{"formula": "wurtzite GaN", "sg": "P63mc", "case": "Ir on Ga's site, charge -1, spin 3/2, about C3v symmetry, nucleus: N with 3 Ga at 1.90 Å and 1 Ir at 2.11 Å, 2.11 Å from the atom with the most spin", "xc": "r2SCAN on HSE06 geometries", "remark": "in a test radical the isotropic part was over 25% off the all-electron value", "¹⁴N isotropic hyperfine coupling constant [MHz]": 6.65, "¹⁴N anisotropic hyperfine constant b (A∥ = a + 2b) [MHz]": 1.17}
{"formula": "wurtzite aluminum nitride", "sg": "P63mc", "case": "Ge–vacancy defect pair (Ge_Al–v_N), charge +1, spin 1/2, about Cs symmetry, nucleus: N with 4 Al at 1.86 to 1.90 Å, 4.77 Å from the atom with the most spin, mean of 2 alike", "xc": "DD-PBE0 on HSE06 geometries", "¹⁴N isotropic hyperfine coupling constant [MHz]": 13.7, "¹⁴N anisotropic hyperfine constant b (A∥ = a + 2b) [MHz]": 2.11, "quadrupolar coupling constant CQ for nitrogen-14 [MHz]": 0.14, "net spin within the atom's Voronoi cell [electrons]": 0.045}
{"formula": "zinc-blende BN", "case": "substitutional Zn on the B site, charge 0, spin 1/2, about C3v symmetry, nucleus: N with 4 B at 1.56 to 1.57 Å, 2.38 Å from the atom with the most spin, mean of 3 alike", "xc": "DD-PBE0 on HSE06 geometries", "¹⁴N isotropic hyperfine coupling constant [MHz]": 5.16, "¹⁴N anisotropic hyperfine constant b (A∥ = a + 2b) [MHz]": 3.42, "quadrupolar coupling constant CQ for nitrogen-14 [MHz]": 0.38, "net spin within the atom's Voronoi cell [electrons]": 0.053}
{"formula": "α-aluminum oxide", "sg": "R-3c", "case": "F–N defect pair (F_O–N_O), charge +1, spin 1/2, about C1 symmetry, nucleus: N with 4 Al at 1.88 to 2.10 Å, part of the defect and with the most spin", "xc": "PBEsol on HSE06 geometries", "¹⁴N isotropic hyperfine coupling constant [MHz]": 16.5, "¹⁴N anisotropic hyperfine constant b (A∥ = a + 2b) [MHz]": 34.6, "quadrupolar coupling constant CQ for nitrogen-14 [MHz]": 5.43, "net spin within the atom's Voronoi cell [electrons]": 0.737}
{"formula": "β-Si3N4", "sg": "P63/m", "case": "interstitial Ir, charge +2, spin 1/2, about Ci symmetry, nucleus: N with 3 Si at 1.78 to 1.81 Å and 1 Ir at 2.26 Å, 2.26 Å from the atom with the most spin, mean of 2 alike", "xc": "r2SCAN on HSE06 geometries", "remark": "in a test radical the isotropic part was over 25% off the all-electron value", "¹⁴N isotropic hyperfine coupling constant [MHz]": 1.89, "¹⁴N anisotropic hyperfine constant b (A∥ = a + 2b) [MHz]": 0.31}